Compound	Symmetry	Theory	Result
CrH6MgNa2	P4/mmm	DFT-r2SCAN	reflectivity (450 nm) 7 %; reflectivity (550 nm) 5 %; reflectivity (633 nm) 10 %; reflectivity (650 nm) 16 %
CrF8K2	C2/m	DFT-r2SCAN	average K Bader charge 0.92 e; average Cr Bader charge 2.49 e; average F Bader charge -0.54 e
Ir5TiY4	P4/mmm	DFT-r2SCAN	imaginary dielectric function ε_2 (interband only) at 3 eV 12; imaginary dielectric function ε_2 (interband only) at 5 eV 11
Mn2NbO12V3	P1	r2SCAN+U	conduction-band effective mass along the [101] axis 2.6 m_0; electron mass 20° off the [10−1] direction 12 m_0